{"formula": "reaction Ti(CH3CH(CH3)O)4* → Ti(CH3CH(CH3)O)3* + CH3CH(CH3)O* on N/Ti-terminated TiN(100)", "xc": "r²SCAN+rVV10//rev-vdW-DF2", "remark": "the same calculation in rev-vdW-DF2 missed its lab check", "forward activation barrier from the adsorbed reactant [eV]": 1.73, "ETS − E(gas-phase reactant) [eV]": -2.88}
{"formula": "a-InGaZnO (In:Ga:Zn = 1:3:6)", "case": "O atom (bonded to 1 Ga and 2 Zn; 3.91 Å from the defect) at interstitial H (charge +1; as a hydroxyl; nearest metals Ga at 2.4 Å, Zn at 2.6 Å, Zn at 2.7 Å, Zn at 2.8 Å and Ga at 3.2 Å)", "xc": "DFT-r2SCAN", "remark": "such values missed their lab check; a learned potential made the glass", "NQCC C_Q for ¹⁷O [MHz]": 5.42, "quadrupole asymmetry parameter η": 0.78}
{"formula": "gas-phase dissociation GeCl3(NHMe)⁻ → GeCl2(NHMe)⁻ + Cl", "xc": "ωB97M-V//ωB97X-D3(BJ)", "remark": "not checked against measurements", "dissociation energy at 0 K [eV]": 2.17}
{"formula": "interstitial O2 molecule in InGaZnO4 (amorphous)", "case": "site next to a void, relaxing at q = 0 to triplet O2 with no O–metal bonds", "xc": "DD-PBE0", "remark": "a learned potential made the glass; not checked against measurements, and a related check on crystals missed; one site in one model", "effective correlation energy U [eV]": 0.95}
{"formula": "N_O in amorphous In-Ga-Zn-O (In:Ga:Zn = 1:3:2)", "case": "charge state 0, bond lengths N–Ga 1.85 and 1.87 Å, N–Zn 1.96 Å", "xc": "DFT-r2SCAN", "remark": "a learned potential made the glass", "AIM charge q(N) of that atom [e]": -1.19}
{"formula": "the reaction SiH2SiH2* → 2 SiH2* on Ni/Si-terminated NiSi(111)", "xc": "r²SCAN+rVV10//rev-vdW-DF2", "remark": "the same calculation in rev-vdW-DF2 missed its lab check", "forward activation barrier from the adsorbed reactant [eV]": 0.29}
{"formula": "amorphous form of GaF3", "case": "reaction Ga* + F* + SiCl4(g) → GaCl* + SiFCl3(g) at a top Ga atom (originally bonded to 5 F), A = 1.39 nm² per surface cell", "xc": "RPBE//r²SCAN+rVV10", "remark": "not checked against measurements; one site of one small amorphous model", "reaction energy of the ligand's uptake [eV]": -0.79}
{"formula": "diamond cubic Si", "case": "Pd-H pair (Pd_Si–H_i), spin state with total moment 1 μB for defect charge 0 and 0 μB for defect charge -1", "xc": "HISS", "remark": "the spin is unsure; this method missed its lab check", "acceptor level (-1/0) above Ev [eV]": 1.04, "acceptor level (-1/0) below Ec [eV]": 0.39}
{"formula": "OsSi", "sg": "Pm-3m", "case": "interstitial Os", "xc": "LAK + defect scattering theory", "remark": "not checked against measurements; a host atom left its site as it relaxed; spin-orbit coupling would change it", "specific residual resistivity (dilute limit) [μΩ cm per at.%]": 43.3}
{"formula": "amorphous HfO2 (6.7 F nm⁻²)", "case": "ligand transfer F* + Ga(NMe2)3 → NMe2* + GaF(NMe2)2, which hands NMe2 to a top Hf atom (originally bonded to 5 F and 1 O), A = 1.19 nm² per surface cell", "xc": "HSE06-D3(BJ)//r²SCAN+rVV10", "remark": "not checked against measurements; one patch of a glass that a learned potential made; the surface is metastable, as it has a lower form", "binding energy of the reactant on the surface before reaction (negative if bound) [eV]": -2.43, "ΔE from separated reactants to adsorbed products, prior to desorption [eV]": -1.09, "ΔEr between separated reactants and separated products, surface in its lowest-lying structure found [eV]": -0.03}
{"formula": "wurtzite Al0.75Sc0.25N with Ti on 8.33% of the cation sites and C on 8.33% of the anion sites", "case": "stress-free, one quasi-random Al32Sc12Ti4C4N44 cell", "xc": "DFT (LDA)", "remark": "the same calculation in r2SCAN+rVV10 missed its lab check", "kt² [%]": 24.0}
{"formula": "TaN", "sg": "P-6m2", "case": "one B atom captured by the Ta monovacancy, B coordinated by 2 N, vacancy formation energy included, referenced to α-rhombohedral B and elemental Ta", "xc": "DFT-r2SCAN", "remark": "not checked against measurements", "solution energy E_sol excluding zero-point energy [eV]": 5.12}